[DFT (PBEsol)] In₂Sb₆Se₆TeS₅, freestanding sheet: E_mix (reference: InSb₃Se₃Te₃ and InSb₃Se₃S₃ sheets of the same type) = 19.75 meV atom⁻¹